amorphous SiO2 surface carrying 4.1 × 10¹⁴ OH/cm², band of the O-H stretch of hydrogen-bonded OH bonded to Si (one mode per cell) at the reacting site after the step O-H* + (O)2Hf(NEtMe)2* → (O)3Hf(NEtMe)* + HNEtMe (earlier: Hf(NEtMe)4 binds at O-H and loses NEtMe as HNEtMe, then the grafted group loses NEtMe as HNEtMe to another O-H), slab model with a cell area of 1.5 nm² by GGA-PBEsol (remark: not checked against measurements; one small patch, and a learned potential made the glass; the product may have lower forms) → infrared intensity I⊥ (per cell, field perpendicular to the surface plane) 6.7 km/mol